Calculated properties

Crystal & Symmetry & System & Method & Remark & Result \\
\hline
CsIrF6 & R-3m & +0.75% uniaxial strain along [0001] & r²SCAN & - & length of lattice vector a 7.975 Å; unit-cell edge length c 7.991 Å; density 4.970 g/cm^3; mean nearest-neighbour (NN) spacing 2.049 Å; shortest Ir nearest-neighbour distance 1.903 Å; maximum distance from Ir to its first-shell neighbors 1.903 Å \\
Cs$_{2}$I$_{6}$Np & Fm-3m & - & sX-LDA & - & m$_{e}$* 1.94 m_e \\
Na6CrFeSi2C2O14 & Pm & +0.75% shear strain between [010] and [100] & PBEsol & not the ground state & net magnetization 0.31 Bohr magnetons per atom \\
Zn7S2Te5 & R3m & - & Stillinger-Weber (force field) & - & lowest q = 0 optical phonon frequency ν$_{opt}$ (minus sign if imaginary) 29.08 1/cm \\